Simulation summary

r²SCAN+rVV10 on r²SCAN geometries gives an isolated Cu atom dissolved in borosilicate glass (B/Si = 4/15) (charge +2, Fermi level at the gap centre, ⟨lowest-energy site⟩ averaged over the simulation cells) (remark: not checked against measurements; the glass is a bond-switching model) a solution energy referenced to bulk Cu of 5.11 eV and a solution energy with a gas-phase Cu atom as reference of 0.98 eV. rev-vdW-DF2//r²SCAN+rVV10 gives tricarbonyl(trimethylenemethane)ruthenium adsorbed on a full inhibitor layer of 1-octanethiol (bound by OctSH → C8H17S* + ½ H2; 6.1 per nm²), less one molecule per cell, on clean (111) facet of Cu (in-plane cell area 1.48 nm²) (remark: not checked against measurements) an energy of molecular adsorption, with negative values meaning bound of -0.50 eV. r²SCAN ΔSCF gives an In atom (neighbours O at 2.00, 2.01, 2.03 and 2.09 Å; nearest metal Zn at 3.04 Å; 1.96 Å from the defect) at an O vacancy (charge +2; the missing O was bonded to 2 In and 1 Zn; nearest metals In at 2.0 Å, In at 2.1 Å, Zn at 2.8 Å, Zn at 3.5 Å and Ga at 3.6 Å) in amorphous InGaZnO4 (remark: not checked against measurements; a learned potential made the glass; includes a lasting rearrangement of the glass; without the cell's charged background, about 0.2 eV higher per unit of positive charge) an In 3d core-level shift (CLS) from the mean In binding energy in the pristine film of 0.45 eV. RPBE//rev-vdW-DF2 gives adsorbed CCHCCHC on Ru(10-11) (remark: the same calculation in rev-vdW-DF2 missed its lab check) an energy of formation from CH4(g) and H2(g) of 6.34 eV. ωB97M-V/SMD//B3LYP-D4 with no outer waters gives the aqueous conversion of [MoOF(OH)4]²⁻ (distorted octahedral, doublet) to [MoO2F(OH)2]²⁻ (trigonal bipyramidal, doublet) (balancing H2O in the liquid state) (remark: not checked against measurements) a standard free energy change ΔG° at 25 °C of 1.5 kJ mol⁻¹. RPBE on rescaled rev-vdW-DF2 geometries gives a single Ru_Si defect 0.4 Å beneath the Si-terminated NbSi2(10-12) surface (remark: the same calculation in rev-vdW-DF2 missed its lab check on pure metals) a substitutional formation energy E_form (Ru supplied by solid ruthenium, Si removed to solid silicon) of 1.37 eV and an energy of segregation from the corresponding site 4.1 Å deep to this site (negative if favorable) of -0.41 eV. r2SCAN meta-GGA gives interstitial hydrogen in amorphous indium gallium oxide (In:Ga = 1:1) (number of atoms: 180, sample index: 5, Fermi level: CBM, reference: ½H2) (remark: a learned potential made the glass; the activation energy is too high, to judge by measurements) a sum of the lowest formation energy and the long-range migration barrier, charge +1 of 0.10 eV. scalar-relativistic r²SCAN gives an isolated system of one neutral neon atom and one neutral platinum atom (positive sign corresponds to δ+ on Pt, lowest electronic state obtained) a dipole moment with the atoms 0.6 Å apart of 0.03 D, a dipole moment with the atoms 0.7 Å apart of -1.69 D, a dipole moment with the atoms 0.8 Å apart of -2.96 D, a dipole moment with the atoms 0.9 Å apart of -4.24 D, a dipole moment with the atoms 1 Å apart of -4.47 D and a dipole moment with the atoms 1.1 Å apart of -3.92 D. r²SCAN-D4//ωB97X-D3(BJ) gives the product complex of the gas-phase ligand exchange Nb((CH3)3CN)(N(CH3)2)3 + AlH3 → NbH((CH3)3CN)(N(CH3)2)2 + AlH2(N(CH3)2) (spin-zero state) (remark: not checked against measurements) an enthalpy at 298 K with respect to the infinitely separated reactants of -186.0 kJ mol⁻¹. scalar-relativistic r²SCAN predicts that an isolated system of one neutral indium atom and one neutral hafnium atom (lowest state found, V(r)/(Z_1Z_2e²/4πε_0r)) (remark: not checked against measurements) has a V(r)/[Z₁Z₂e²/(4πε₀r)] at a separation of 0.4 Å of 0.0620, a V(r)/[Z₁Z₂e²/(4πε₀r)] at a separation of 0.45 Å of 0.0481, a V(r)/[Z₁Z₂e²/(4πε₀r)] at a separation of 0.5 Å of 0.0377, a V(r)/[Z₁Z₂e²/(4πε₀r)] at a separation of 0.6 Å of 0.0244, a V(r)/[Z₁Z₂e²/(4πε₀r)] at a separation of 0.7 Å of 0.0163 and a V(r)/[Z₁Z₂e²/(4πε₀r)] at a separation of 0.8 Å of 0.0109. r²SCAN+rVV10 gives XeF2 adsorbate on a fluorinated m-ZrO2(-111) slab, 18.0 F atoms/nm² (molecularly adsorbed at 0.75 per nm²) (remark: the surface is metastable, as it has a lower form; a bond of the surface opens) a Q_Bader(adsorbate), net of 0.08 e and a VL shift upon adsorption of -0.55 eV. RPBE-D3//r²SCAN+rVV10 predicts that TaCl5 adsorbed at the hydroxylated (111) facet of bixbyite-structured Y2O3 bearing 3.1 bridging OH groups per nm² (coverage 0.52 per nm², reacted: split into TaCl4 (on O and Y) and Cl (on Y), 1 Ta-Cl bond opened) (remark: not checked against measurements; other products may be lower) has a reactive chemisorption energy, gas-phase reference (negative = exothermic) of -4.13 eV. transition-state theory on HSE06-D3(BJ)//r²SCAN+rVV10 gives the reaction O-H* + Ru(EtCp)2 → O-Ru(EtCp)* + EtCpH (Ru(EtCp)2 = bis(ethylcyclopentadienyl)ruthenium) at a full inhibitor layer of benzotriazole (bound by benzotriazole + OH* → C6H4N3* + H2O; 2.1 per nm²) on a-SiO2 with an OH site density of 4.1 sites/nm² (1.45 nm² supercell, gas pressure 10 Pa) (remark: not checked against measurements; one patch of a glass that a learned potential made; the separated products may be too high; the slab has a lower form; with estimated vibrations) an EA (Arrhenius) for volatile product desorption at 250 °C of 0.99 eV and a 250 °C desorption rate constant of the gaseous product, as log10(k/s⁻¹) of 8.2. RPBE predicts that ZrN in Fm-3m, No. 225 (under [100] uniaxial tensile stress) has a true stress at 1% tensile strain of 4.20 GPa, a true stress at 2.5% tensile strain of 9.72 GPa, a true stress at 5% tensile strain of 17.1 GPa and a true stress at 7.5% tensile strain of 22.2 GPa. PBEsol on r²SCAN geometries predicts that dissolved Na in HfN in Fm-3m (rich limits set by the pure elements or spontaneous vacancies, ignoring other compounds) (remark: not checked against measurements) has an equilibrium activation energy for diffusion by the interstitial mechanism, relative to its most stable site (Hf-rich limit) of 9.70 eV and an equilibrium activation energy for diffusion by the interstitial mechanism, relative to its most stable site (N-rich limit) of 11.60 eV. RPBE//rev-vdW-DF2 predicts that Ni(acac)2(ad) → Ni(acac)(ad) + acac(ad) on the (111) face of nickel (acac: acetylacetonate) (remark: close to its periodic image, so may depend on the cell's size; no saddle, and the path may rise further; the reactant is unbound in this method, so this means little) has a barrier along the proposed path, relative to the adsorbed reactant of 0.25 eV. optB88-vdW//rev-vdW-DF2 gives the Ta(C2H5)(CH3)3Cl* + H* -> Ta(CH3)3Cl* + C2H6* step on the Al-terminated Al3Ta(110) slab (remark: this method puts whole depositions too far uphill) a ΔE of reaction with adsorbates at infinite separation of -1.43 eV. r²SCAN + a Boltzmann size-effect model predicts that BeRh in Pm-3m, No. 221 ((111) single crystal, transport along [10-1], fully diffuse surface scattering (p = 0)) (remark: not checked against measurements; its bulk resistivity comes from a calculation that missed its lab check) has a resistivity at 295 K for a film thickness of 5 nm of 11.5 μΩ cm, a resistivity at 295 K for a film thickness of 10 nm of 8.80 μΩ cm and a resistivity at 295 K for a film thickness of 20 nm of 7.33 μΩ cm. ωB97M-V//r²SCAN+rVV10 gives the reaction N-H* + MoO2Cl2 → N-MoO2Cl* + HCl at a full inhibitor layer of 1,2,4-triazole (bound by triazole + NH2* → C2H2N3* + NH3; 3.4 per nm²) on a-Si3N4 slab terminated by NH2 (4.3 nm⁻²) and NH (4.3 nm⁻²) (in-plane cell area 1.16 nm²) (remark: not checked against measurements; its edge-sharing tetrahedra may be unusually reactive; one patch of a glass that a learned potential made; the slab has a lower form) a saddle-point energy relative to the isolated reactants of 0.50 eV and a reaction barrier from the adsorbed state of 1.81 eV. rev-vdW-DF2 gives Sc(C2H4)Br2 adsorbed on the Al/Sc termination of Al3Sc(111) a shortest Sc–Al bond length between adsorbate and surface of 2.79 Å, a nearest-neighbor distance from adsorbate Sc to surface Sc of 3.49 Å, a shortest Br–Sc bond length between adsorbate and surface of 2.79 Å, a shortest C–Sc bond length between adsorbate and surface of 2.29 Å, a shortest H–Sc bond length between adsorbate and surface of 2.28 Å and a shortest C–Al bond length between adsorbate and surface of 2.17 Å. scalar-relativistic r²SCAN predicts that an isolated pair of neutral I and Au atoms (lowest electronic state found, head-on collision, by centre-of-mass energy) (remark: not checked against measurements) has a r_min(E = 1 eV) of 1.977 Å, a r_min(E = 3 eV) of 1.900 Å, a r_min(E = 10 eV) of 1.742 Å, a r_min(E = 30 eV) of 1.536 Å, a r_min(E = 100 eV) of 1.275 Å and a r_min(E = 300 eV) of 1.032 Å. RPBE on rescaled rev-vdW-DF2 geometries predicts that outward oxygen transport at the (100)-oriented palladium surface (O_sub → O_ads at 1.6 atoms nm⁻², minimum-energy sites, subsurface site taken within the first 2.15 Å) has an overall classical barrier height (ZPE excluded) of 0.04 eV. r²SCAN+rVV10//rev-vdW-DF2 predicts that the surface reaction MoOF3_ads → MoF3_ads + O_ads on single-crystal Mo(110) (remark: this method puts whole depositions too far uphill) has a ΔE of reaction with adsorbates at infinite separation of -0.48 eV. RPBE//r²SCAN+rVV10 gives the etch reaction AlF3(s) + NMe3(g) → AlF3(NMe3)(g) of AlF3 bulk in R-3c (remark: only r2SCAN+rVV10 has a lab check's verdict) an energy of the overall reaction per atom removed of 0.31 eV.